Calculated properties

formula; functional; remark; further energy gain over its best ordinary site (at a site away from the opening, at coarser settings) [eV]
one Br atom on free-standing monolayer h-BN with a four-atom hole (one N and its three neighbours) whose 6 rim atoms are replaced by O; r2SCAN+rVV10; not checked against measurements; 0.18